Simulation summary

Calculations on the gas-phase ion-pair formation e⁻ + SiMe3(NHSiMe3) → SiMe3⁺ + NHSiMe3⁻ + e⁻ with PBE0-D3(BJ)//ωB97X-D3(BJ) (remark: not checked against measurements) yield a 0 K thermochemical limit for the reaction of 9.35 eV.